r2SCAN predicts that KO3Ta (#221) (Pm-3m perovskite, shear plane (001), shear direction [110], all other stresses zero) has a modulus of rigidity at low strain of 107 GPa.